Computed values

InMgYSe3 in Cmcm
functional: r²SCAN+rVV10
electron mass (along b): 0.52 m_e
electron mass (along a): 0.59 m_e
electron mass (along c): 0.68 m_e

AuAg2Pt3 in P-3m1
functional: r2SCAN meta-GGA
mean Bader charge (Pt): -0.18 e
mean Bader charge (Ag): 0.23 e
mean Bader charge (Au): 0.06 e

RhAlO2 in R-3m
functional: r2SCAN meta-GGA
magnetic moment: 0.1 μB per atom

Sr3Ge2N2 in P21/m
functional: r2SCAN meta-GGA
bulk modulus: 55 GPa

Ir5Ti6Ge in C2/m
functional: r2SCAN meta-GGA
magnetic moment: 0.0 μB per atom

Cu10ZnAl6 in P-31m
functional: r2SCAN meta-GGA
mean Bader basin volume (Cu): 15.7 Å³
mean Bader basin volume (Zn): 16.6 Å³
mean Bader basin volume (Al): 7.8 Å³

Ga2RhY2 in C2/m
functional: r2SCAN meta-GGA
width of hyperbolic range: 0.00 eV
mean interband ε2 from 800 to 2500 nm: 36

V25O32 in P1
functional: r²SCAN+U
magnetic moment: 0.0 μB per atom